First-principles data

Crystal  Space group  System  Functional  Electron effective mass m* [m_e]
Mo3S2Te6W  Imm2  (010) in-plane biaxial strain of +1%  r²SCAN+rVV10  0.60
CsRbK2Sr4Bi4  I4mm  +1.6% biaxial strain in the (001) plane, other dimensions held  HSE06  0.17